DFT results

r²SCAN+rVV10 predicts that trigonal ordered NbSe1.5S0.5 (P3m1, No. 156) (remark: metallic, and in good metals electrons carry most of the heat) has a ratio of bulk to shear moduli (K/G) of 1.68, a compressional wave velocity of 3.80 km/s, a vt of 2.19 km/s, a Debye-averaged speed of sound of 2.43 km/s, a Debye temp. of 260 K and a minimum phonon thermal conductivity of 0.59 W/m-K.

r2SCAN predicts that tetragonal Fe6RhPt (P4/mmm, No. 123) has a ρλ product along the least favorable axis of 13.7 ×10⁻¹⁶ Ω m² and a spin polarization of the current of 79 %.

r2SCAN gives trigonal Ba5Rh2O9 (P321, No. 150) an E_f of -2.25 eV atom⁻¹.

HSE06 predicts that tetragonal Mg14NiAlO16 (P4/mmm, No. 123) has a maximum magnitude of the atomic-sphere moment μ(Ni) of 0.91 Bohr magnetons.

r2SCAN predicts that hexagonal Sc3AuGa5 (P-62m, No. 189) has a density of states at the Fermi level of 0.33 per eV per atom.

r2SCAN gives tetragonal Mg2NiAg (P4/mmm, No. 123) an E_f of -0.14 eV atom⁻¹.

r²SCAN+rVV10 predicts that monoclinic Ba4Te3Br2 (C2/m, No. 12) has a n(Br 4p) per atom summed over filled states of 5.8 and a Br 4p-band center vs. VBM (occupied states) of -2.94 eV.

r2SCAN gives CaScPd2Al4 (Amm2) a n(Sc 3d) per atom summed over filled states of 1.7, a normalized first moment of the occupied Sc 3d projected density of states about EF of -1.86 eV, a n(Pd 4d) per atom summed over filled states of 9.3, a normalized first moment of the occupied Pd 4d projected density of states about EF of -4.01 eV, a n(Al 3p) per atom summed over filled states of 2.4 and a normalized first moment of the occupied Al 3p projected density of states about EF of -2.83 eV.

r2SCAN gives orthorhombic LaCu6Al5 (Fddd, No. 70) a La 5d PDOS at EF (states/eV/La atom) of 0.50, a La 4f PDOS at EF (states/eV/La atom) of 0.055, a Cu 3d PDOS at EF (states/eV/Cu atom) of 0.066 and an Al 3p PDOS at EF (states/eV/Al atom) of 0.21.

r2SCAN predicts that the 193Ir Mössbauer spectrum of orthorhombic Ba2IrO5 (Pnma, No. 62) has an iridium isomer shift referenced to metallic iridium of 0.85 mm/s.

r2SCAN gives orthorhombic CaIrZn (Imma, No. 74) a N(EF) with SOC of 0.65 per eV per atom and a cohesive energy with SOC of 3.79 eV atom⁻¹.

r2SCAN gives Mg6PdCu2 (Immm) a mean Bader basin volume V_Bader of Mg of 7.9 Å3, a mean Bader basin volume V_Bader of Pd of 46.0 Å3 and a mean Bader basin volume V_Bader of Cu of 34.1 Å3.

HSE06 gives rhombohedral NiPtO3 (R-3, No. 148) a calculated bandgap of 3.53 eV.

r2SCAN gives monoclinic Ca3Au3Al (C2/m, No. 12) an unscreened Drude plasma frequency ħω_p of 3.42 eV, a smallest principal Drude plasma energy ħω_p of 2.38 eV, a ħω of the lowest plasmon of 9.24 eV, a quasi-static Q_LSPR (−ε1/ε2) at 633 nm of 0.96, a solar absorptance of an opaque sample of 33 % and a visible light transmission (VLT) through a 10 nm film of 41 %.

r²SCAN+U predicts that Cs2KU2O7 (Cmcm) has a distance between the nearest uranium and oxygen atoms of 1.95 angstrom, a distance between the nearest potassium and oxygen atoms of 3.01 angstrom and a distance between the nearest cesium and oxygen atoms of 3.10 angstrom.

r2SCAN predicts that trigonal Y2Zn6In (P-3m1, No. 164) (remark: metallic, and in good metals electrons carry most of the heat) has a ratio of bulk to shear moduli (K/G) of 4.14, a compressional wave velocity of 3.93 km/s, a vt of 1.68 km/s, a Debye-averaged speed of sound of 1.90 km/s, a Debye temp. of 214 K and a minimum phonon thermal conductivity of 0.58 W/m-K.